DFT results

Zr2Rh5Si3 in Cmc21 was studied in r2SCAN meta-GGA, where its theoretical density equals 8.69 g/cm^3, its energy above the convex hull of competing phases equals 48 meV atom⁻¹, its E_coh equals 6.24 eV per atom and its DOS(EF) equals 0.46 per eV per atom. Within r2SCAN meta-GGA, Ga2GeS in I-42d is found to have a theoretical density of 4.59 g/cm^3, an energy above the convex hull of competing phases of 10 meV atom⁻¹ and an E_coh of 3.50 eV per atom. Within r2SCAN meta-GGA, Sr2PdSn6 intermetallic in P-3m1 is found to have a theoretical density of 6.80 g/cm^3, an energy above the convex hull of competing phases of 46 meV atom⁻¹, an E_coh of 3.51 eV per atom and a DOS(EF) of 0.37 per eV per atom. Within r2SCAN meta-GGA, MnFeB2 in Amm2 is found to have a theoretical density of 6.62 g/cm^3, an energy above the convex hull of competing phases of -13 meV atom⁻¹, an E_coh of 5.46 eV per atom and a DOS(EF) of 0.35 per eV per atom. BaB2Se6 in Cmce was studied in r2SCAN meta-GGA, where its theoretical density equals 4.55 g/cm^3, its energy above the convex hull of competing phases equals 4 meV atom⁻¹ and its E_coh equals 3.98 eV per atom. HfTi5N5 in C2/m was studied in r2SCAN meta-GGA, where its theoretical density equals 6.84 g/cm^3, its energy above the convex hull of competing phases equals 36 meV atom⁻¹, its E_coh equals 6.69 eV per atom and its DOS(EF) equals 0.50 per eV per atom. Within r2SCAN meta-GGA, Th2Si3 in P6/mmm is found to have a theoretical density of 7.83 g/cm^3, an energy above the convex hull of competing phases of 19 meV atom⁻¹, an E_coh of 5.84 eV per atom and a DOS(EF) of 0.45 per eV per atom. Within r2SCAN+U+rVV10, copper magnesium chromium fluoride (CuMg3Cr8F48) in P-1 is found to have a theoretical density of 3.47 g/cm^3 and an energy above the convex hull of competing phases of 12 meV atom⁻¹. ordered BeTe0.5Se0.5 in I-42d was studied in r2SCAN+rVV10, where its theoretical density equals 4.73 g/cm^3, its energy above the convex hull of competing phases equals 27 meV atom⁻¹ and its E_coh equals 3.91 eV per atom. Within DFT-LDA, gallium titanium nitride (GaTi8N4) in I4/m is found to have a theoretical density of 5.44 g/cm^3, an energy above the convex hull of competing phases of 41 meV atom⁻¹ and a DOS(EF) of 0.58 per eV per atom. Within r2SCAN meta-GGA, Pb2VO8Se2Cl in P21 is found to have a theoretical density of 5.88 g/cm^3, an energy above the convex hull of competing phases of -3 meV atom⁻¹ and an E_coh of 4.28 eV per atom. Measurements on Pb2VO8Se2Cl (monoclinic) find a density of 5.926 g/cm³ (calculated from X-ray cell). MgZr16As15 in Im-3m was studied in r2SCAN meta-GGA, where its theoretical density equals 6.61 g/cm^3, its energy above the convex hull of competing phases equals 113 meV atom⁻¹, its E_coh equals 5.40 eV per atom and its DOS(EF) equals 0.53 per eV per atom. chromium titanium fluoride (CrTiF6) in I4/mmm was studied in r2SCAN+U, where its theoretical density equals 2.86 g/cm^3 and its energy above the convex hull of competing phases equals 78 meV atom⁻¹. strontium bismuth copper oxide (Sr7Bi16CuO48) in C2/m was studied in HSE06 hybrid DFT, where its theoretical density equals 7.10 g/cm^3 and its energy above the convex hull of competing phases equals 70 meV atom⁻¹. UGaGe2 in P4/mmm was studied in r2SCAN meta-GGA, where its theoretical density equals 9.89 g/cm^3, its energy above the convex hull of competing phases equals -13 meV atom⁻¹, its E_coh equals 4.39 eV per atom and its DOS(EF) equals 0.64 per eV per atom. Ca3Au2Bi2 intermetallic in Immm was studied in r2SCAN+rVV10, where its theoretical density equals 7.87 g/cm^3, its energy above the convex hull of competing phases equals 97 meV atom⁻¹, its E_coh equals 3.56 eV per atom and its DOS(EF) equals 0.39 per eV per atom. Within r2SCAN+rVV10, LiRbHPO3 in C2 is found to have a theoretical density of 3.03 g/cm^3, an energy above the convex hull of competing phases of -1 meV atom⁻¹ and an E_coh of 4.53 eV per atom. aluminum telluride (Al2Te3) in Cc was studied in r2SCAN meta-GGA, where its theoretical density equals 4.45 g/cm^3, its energy above the convex hull of competing phases equals 11 meV atom⁻¹ and its E_coh equals 3.35 eV per atom. In experiments on Al2Te3 (hexagonal, P63mc), the density is 4.5 g/cm³. In experiments on Al2Te3 (phase not stated), the cohesive energy is 3.36 eV per atom (heats of formation). Within DFT (PBEsol), Zr2Ga3 intermetallic in Fdd2 is found to have a theoretical density of 7.41 g/cm^3, an energy above the convex hull of competing phases of -5 meV atom⁻¹ and a DOS(EF) of 0.50 per eV per atom. Within r2SCAN meta-GGA, tantalum palladium gold nitride (Ta8Pd40Au16N) in P4mm (nonmagnetic calculation) is found to have a theoretical density of 14.44 g/cm^3, an E_coh of 4.70 eV per atom and a DOS(EF) of 0.452 per eV per atom. Within r2SCAN meta-GGA, Ra16Ga16O41 in P1 (nonmagnetic calculation) is found to have a theoretical density of 7.28 g/cm^3 and an E_coh of 4.94 eV per atom. molybdenum oxide (Mo13O33) in C2 was studied in HSE06 hybrid DFT, where its theoretical density equals 4.92 g/cm^3. Within r2SCAN meta-GGA, Pd in Fm-3m (nonmagnetic calculation) is found to have a theoretical density of 11.84 g/cm^3, an E_coh of 4.09 eV per atom and a DOS(EF) of 2.314 per eV per atom. Experimentally, Pd (Fm-3m) has a density of 12.02 g/cm³ (at STP) and a cohesive energy of 91 kcal/mol, or 3.95 eV per atom (heat of atomisation). tungsten fluoride (W54F) in P-4m2 (nonmagnetic calculation) was studied in r2SCAN meta-GGA, where its theoretical density equals 18.97 g/cm^3, its E_coh equals 7.79 eV per atom and its DOS(EF) equals 0.41 per eV per atom.